First-principles data

| compound | symmetry | system | functional | remark | result |
|---|---|---|---|---|---|
| calcium adatom on a (001)-oriented, Ca/Si-terminated surface of CrB-structure CaSi | - | bulk-truncated surface | PBEsol + transition-state theory with r2SCAN vibrations | the same calculation in r2SCAN missed its lab check on pure metals' adatoms; this ideal face wouldn't be stable in equilibrium | log₁₀(D_⊥ / cm² s⁻¹) of the defect at 300 °C, perpendicular to [100] -9.5; log10 of the mass-transfer surface diffusivity δ_s·D_s in cm^3/s across [100] at 100 °C, stoichiometric composition -28.7; log10 of the mass-transfer surface diffusivity δ_s·D_s in cm^3/s across [100] at 300 °C, stoichiometric composition -22.2; log10 of the mass-transfer surface diffusivity δ_s·D_s in cm^3/s across [100] at 400 °C, stoichiometric composition -20.4 |
| amorphous multicomponent oxide with In, Ga and Zn cations in a mole ratio of 3:2:1 | - | O atom (bonded to 2 In, 1 Ga and 1 Zn; 3.72 Å from the defect) at interstitial H (charge +1; as a hydroxyl; nearest metals In at 2.5 Å, In at 2.7 Å, In at 2.7 Å, In at 2.9 Å and Ga at 2.9 Å) | DFT-r2SCAN | not checked against measurements; a learned potential made the glass; without the cell's charged background, about 0.2 eV higher per unit of positive charge; with the core hole its sign may differ | initial-state O 1s binding energy relative to the average for oxygen in the defect-free film 0.47 eV; initial-state chemical shift of the O 1s XPS binding energy from the same atom's defect-free value 0.09 eV |
| gaseous trimethyl(pyrrolidino)silane (SiMe3(NC4H8)) | - | C atom (bonded to 3 H and Si; one of 3 alike), isolated molecular species | r2SCAN+rVV10 | - | length of the C–H bond 1.09 angstrom; length of the C–Si bond 1.87 angstrom |
| complex of one CO molecule with a free-standing hexagonal BN monolayer whose pore (one missing six-atom ring) is lined by 6 H atoms, one per rim atom | - | - | transition-state theory on r2SCAN+rVV10 | not checked against measurements; rough, by a factor of ten or more; no tunnelling | base-10 logarithm of the membrane-crossing rate per opening in s⁻¹ from the gas phase at 1 bar and 25 °C -17.8; log10 of the frequency factor in s⁻¹ for passage through a single pore from the gas at 1 bar, 25 °C 4.2; base-10 logarithm of the membrane-crossing rate per opening in s⁻¹ from the gas phase at 1 bar and 400 °C -5.0; log10 of the frequency factor in s⁻¹ for passage through a single pore from the gas at 1 bar, 400 °C 4.8 |
| amorphous InGaZnO4 of low density (5.24 g/cm³) | - | O atom (bonded to 3 In at 2.09 to 2.14 Å), defect-free, quenched sample 5 | LAK on r2SCAN geometries | such values missed their lab check; a learned potential made the glass | ¹⁷O NMR quadrupolar coupling parameter C_Q 5.76 MHz |
| short-circuited TiN(111)/Al0.67Sc0.33N(0001)/TiN(111) capacitor with a wurtzite film and Ti-terminated electrodes | - | 8 cation planes thick, ordered alloy with zigzag chains of the rarer cation, rock-salt TiN strained to fit the film, abrupt single-domain model, with 2/3 N added for each outermost cation at its top interface, polarized toward the top interface | PBEsol on r2SCAN+rVV10 geometries | not checked against measurements; the electrode is strained by up to 5.6% | out-of-plane electric field E_z inside the film (negative if antiparallel to P) 5.8 MV/cm |
| AlN (aluminium nitride) | P63mc, no. 186 | intrinsic I_2 fault on the (0001) plane, biaxially stretched by 2% in the plane | HSE06 on r2SCAN geometries | not checked against measurements | fault energy per unit area 306 mJ/m² |
| 4H-SiC(0001) surface with each topmost Si atom capped by one H atom | - | F atom (in HF, which has no bond to the surface; bonded to H; donating an H bond to F) of reacted XeF2 (split into Xe (with no bond to the surface), HF (with H from the slab, with no bond to the surface) and F (on Si)), coverage 1.02 × 10¹⁴ cm⁻² | r2SCAN on r2SCAN+rVV10 geometries | other products may be lower | ground-state QTAIM charge of F -0.79 e; F Bader charge (core-hole state, incl. hole charge) -0.09 e; Bader electron gain ΔN of the adsorbate in response to core ionization (overestimates the transferred charge) 0.07 |
| S-site W in free-standing 2H-MoS2 single layer | - | - | r2SCAN+rVV10 | a lower bound, as the guest's own compounds aren't counted; not checked against measurements | formation energy of the neutral defect, Mo-rich, relative to body-centred cubic W 5.23 eV; formation energy of the neutral defect, S-rich, relative to body-centred cubic W 6.62 eV |
| CHCHCCCHCHC_ads on iridium (211) | - | - | r2SCAN+rVV10//rev-vdW-DF2 | the same calculation in rev-vdW-DF2 missed its lab check | E_form using CH4 gas and H2 gas as references 7.20 eV |
| fluorinated monoclinic HfO2(-111) surface (18.3 F/nm²) | - | - | HSE06 ΔSCF on r2SCAN+rVV10 geometries | its lab check passed, but had no case like this; the surface is metastable, as it has a lower form | interior O 1s XPS peak position (ca. 5 Å deep) on a vacuum-referenced binding-energy scale calibrated with one measured line 537.95 eV |
| the gas-phase dissociative electron attachment e⁻ + Si(nBu)F2 → Si(nBu)F⁻ + F | - | - | r2SCAN-D4//ωB97X-D3(BJ) | not checked against measurements | thermodynamic threshold energy at 0 K 4.81 eV |
| bare Ru(0001) | - | reaction Mo(cht)(CO)3 → C10H7MoO3* + H* (by C-H scission; Mo(cht)(CO)3 = tricarbonyl(cycloheptatriene)molybdenum), 1.01 nm² cell | r2SCAN+rVV10 | this method missed its lab check on barriers | TS energy relative to separated reactants -4.18 eV |
| a 3-layer stack of MoSe2 in AbA BcB AbA stacking | - | sites lettered from the bottom, anions in capitals | HSE06 on r2SCAN+rVV10 geometries | not checked against measurements | layer 2 character of the conduction-band minimum (bottom layer = 1) 43 %; layer 3 character of the conduction-band minimum (bottom layer = 1) 28 % |
| the gas-phase ligand exchange ZrCl4 + SiH3N(CH3)2 → Zr(N(CH3)2)Cl3 + SiH3Cl | - | - | ωB97M-V//ωB97X-D3(BJ) | - | Eckart tunnelling correction κ for the highest-energy TS at 100 °C 1; Eckart tunnelling correction κ for the highest-energy TS at 200 °C 1; Eckart tunnelling correction κ for the highest-energy TS at 300 °C 1; Eckart tunnelling correction κ for the highest-energy TS at 400 °C 1 |
| Ru(acac)3 adsorbed on amorphous Si3N4 with 4.3 NH2 and 4.3 NH per nm² | - | intact molecule, surface coverage 0.43 nm^-2 | r2SCAN+rVV10 | one small patch, and a learned potential made the glass; the surface is metastable, as it has a lower form | surface deformation energy 0.14 eV; adsorbate distortion energy 0.12 eV; interaction energy between the deformed adsorbate and the deformed surface -1.38 eV; E_c^nl contribution to E_ads -0.81 eV |
| CH2NH2* → CH2* + NH2* on Mo(321) | - | - | harmonic transition-state theory on optB88-vdW//rev-vdW-DF2 | the same calculation in rev-vdW-DF2 missed its lab check on barriers | log10(k_f/s⁻¹) at 200 °C 6.6; log10(k_f/s⁻¹) at 300 °C 7.8; log10(k_f/s⁻¹) at 400 °C 8.6; base-10 logarithm of the per-site reverse rate constant in s⁻¹ at 300 °C and unit coverages -3.3 |
| isolated HF molecule on unsupported graphene with a V_6 pore (one hexagon removed) lined by 6 N atoms in place of C | - | - | r2SCAN+rVV10 | - | ZPE corr. at the pass-through TS vs. free gas 0.077 eV |
| the fcc Rh(111) / 4 atomic planes of CsCl-type NiAl(110) / fcc Rh(111) junction | - | listed from the bottom up, matched at 13:7:13 surface cells, strained by up to 1%, close-packed rows parallel, the two leads twinned | LAK + Landauer transport | the same calculation in r2SCAN missed its lab check on sharp joins of pure metals; an idealized interface | specific resistance 1.09 fΩ m²; mean electron reflection probability 70.8 %; conductance per area from the Landauer formula 0.6515 ×10¹⁵ S/m² |
| the reaction CuO(Me-amd)* → CuO* + Me-amd* on Cu(111) | - | Me-amd: N,N'-dimethylacetamidinate | rev-vdW-DF2 | this method missed its lab check | barrier height from the adsorbed reactant to the transition state 0.80 eV |
| tetragonal (P42/nmc) HfO2 with Ce on 6.25% of the cation sites | - | clamped to the polar phase's (111) plane at -1% biaxial strain, in its own lowest orientation, one quasi-random Hf30Ce2O64 cell | r2SCAN+rVV10 | the tetragonal cell is distorted, and is tetragonal only on average | effective coordination number of cerium 6.7; average length of bonds to Ce 2.268 angstrom; effective coordination number of hafnium 6.2; average length of bonds to Hf 2.116 angstrom; effective coordination number of oxygen 3.2; average length of bonds to O 2.126 angstrom |
| Si dangling bond (backed by two Si and one Ge) with added H near the interface of HfO2/SiO2 on Si0.5Ge0.5(001) strained to Si | - | 0.6 Å deep in Si0.5Ge0.5, from interface 1 at its top (001) face bordering SiO2 | DFT-r2SCAN | one site in one model; a lower structure may be missing; the same calculation in HSE06 missed its lab check | binding energy (positive if bound) relative to interstitial H 6.7 Å into the Si0.5Ge0.5 (Fermi level at mid-gap of Si0.5Ge0.5) 2.35 eV; binding energy (positive if bound) relative to interstitial H 6.7 Å into the Si0.5Ge0.5 (Fermi level at the CBM of Si0.5Ge0.5) 1.93 eV |
| α-cristobalite SiO2(101) with an F coverage of 4.9 nm⁻² | - | ligand transfer F* + Hhfac → hfac* + HF, which hands hfac to a top Si atom (originally bonded to 3 O and 1 F), cell area 1.63 nm² | RPBE//r2SCAN+rVV10 | r2SCAN+rVV10 missed its lab check on barriers | E(TS) − E(adsorbed state) 1.80 eV; TS energy relative to separated reactants 2.12 eV; barrier for the reverse step, starting from the adsorbed products 0.12 eV; overall energy barrier, desorption included (largest energy rise from any state to any later state) 2.12 eV |
| bilayer of WSSe (S-W-Se from the bottom) on WSe2 in AbA AcA stacking | - | stacking order: bottom → top, anions: uppercase, in-plane lattices: strained to match | rev-vdW-DF2 | not checked against measurements | Δφ (electrostatic potential in vacuum, above minus below) 664.8 mV |